intermetallic RbPbBi (P6$_{3}$mc, no. 186), in the unit cell of RbSnBi
functional: PBEsol
bulk modulus K: 22 GPa

Sr2Cu2HfSe5 (C2/m)
functional: PET-OMat-S (machine-learned potential)
bulk modulus K: 46 GPa

Sn3Pb2Si (P3m1)
functional: PET-OMAD-S (machine-learned potential)
bulk modulus K: 38 GPa

ScAlO$_{3}$ (scandium aluminum oxide) (P2$_{1}$/m, no. 11)
functional: PBEsol
bulk modulus K: 154 GPa
experiment: ScAlO3 (GdFeO3-type perovskite, Pnma): bulk modulus 218 GPa (isothermal, from high-pressure compression)

Be$_{2}$Ge$_{2}$P$_{3}$Sb (C2, no. 5), in the unit cell of Be$_{2}$Ge$_{2}$P$_{3}$As
functional: PBEsol
bulk modulus K: 102 GPa

LuCu$_{6}$Se$_{8}$ (lutetium copper selenide) (Fm$\bar{3}$m, no. 225)
functional: SevenNet-l3i5 (machine-learned potential)
bulk modulus K: 49 GPa

Lu$_{2}$Si$_{2}$Se$_{7}$ (C2/m, no. 12)
functional: MACE-MPA-0 (machine-learned potential)
bulk modulus K: 46 GPa

Sr$_{2}$SiCN$_{4}$ (C2/m, no. 12)
functional: PBEsol
bulk modulus K: 43 GPa

YbFeIn2 (Cmcm)
functional: MACE-MPA-0 (machine-learned potential)
bulk modulus K: 54 GPa

TaNb$_{3}$As$_{2}$N$_{2}$ (Cm, no. 8)
functional: PET-MAD-S 1.6 (machine-learned potential)
bulk modulus K: 209 GPa

In$_{4}$AlAs$_{4}$Sb (Imm2, no. 44)
functional: SevenNet-l3i5 (machine-learned potential)
bulk modulus K: 49 GPa

Zr2VCo2Cu (P1)
functional: PET-OMat-S (machine-learned potential)
bulk modulus K: 147 GPa

TeOI2 (Pmmn)
functional: rev-vdW-DF2
bulk modulus K: 16 GPa

NbVS2Se2 (P-3m1)
functional: rVV10
bulk modulus K: 42 GPa

intermetallic Mg$_{7}$Ga (P$\bar{6}$m2, no. 187)
functional: MACE-MPA-0 (machine-learned potential)
bulk modulus K: 38 GPa

MgCdTe$_{2}$ (magnesium cadmium telluride) (P$\bar{3}$m1, no. 164)
functional: MACE-MPA-0 (machine-learned potential)
bulk modulus K: 49 GPa

intermetallic TaNbNiAl (F$\bar{4}$3m, no. 216)
functional: PBEsol
bulk modulus K: 169 GPa

SrPd$_{2}$GeP (I4mm, no. 107)
functional: SevenNet-l3i5 (machine-learned potential)
bulk modulus K: 82 GPa

MgCrMn$_{2}$B$_{4}$ (magnesium chromium manganese boride) (Pmmm, no. 47)
functional: HSE06
bulk modulus K: 210 GPa

W$_{3}$Si$_{4}$ (tungsten silicide) (I4/mmm, no. 139)
functional: PET-OMAD-S (machine-learned potential)
bulk modulus K: 224 GPa

BaPtN (barium platinum nitride) (P4$_{2}$/mmc, no. 131)
functional: PBEsol
bulk modulus K: 105 GPa

Pt$_{3}$IrGe$_{4}$ (platinum iridium germanide) (C2/m, no. 12)
functional: MACE-MPA-0 (machine-learned potential)
bulk modulus K: 139 GPa

intermetallic SrCaBi$_{6}$ (Amm2, no. 38)
functional: MACE-MPA-0 (machine-learned potential)
bulk modulus K: 43 GPa

TiPd3Au2 (Cmmm)
functional: PET-OMat-S (machine-learned potential)
bulk modulus K: 158 GPa

Fe$_{5}$MnSi$_{2}$ (iron manganese silicide) (P$\bar{4}$m2, no. 115)
functional: SevenNet-l3i5 (machine-learned potential)
bulk modulus K: 239 GPa

Ga4BP5 (I-4m2)
functional: GFN1-xTB (tight binding)
bulk modulus K: 81 GPa

YScSb (yttrium scandium antimonide) (I4/mmm, no. 139)
functional: PBEsol
bulk modulus K: 75 GPa

Na$_{2}$YSbTe$_{4}$ (P2/m, no. 10)
functional: r²SCAN
bulk modulus K: 32 GPa

Y2Co5P2 (P4/mmm)
functional: PBEsol
bulk modulus K: 144 GPa

NaAgBaCoV$_{2}$O$_{8}$ (P3m1, no. 156)
functional: PET-OMat-S (machine-learned potential)
bulk modulus K: 75 GPa

RhNi7 (Fm-3m)
functional: r²SCAN
bulk modulus K: 223 GPa

cubic NbC
functional: MACE-MPA-0 (machine-learned potential)
bulk modulus K: 335 GPa
experiment: bulk modulus 320 GPa (298 K, isothermal)